Simulation summary

Sc<sub>4</sub>GaC<sub>2</sub>Sb (P-6m2, hexagonal), neutral Sb vacancy (V<sub>Sb</sub>), 32 atoms/cell by hybrid DFT (HSE06) → density of states within about 0.4 eV of the Fermi level 0.243 states/eV per atom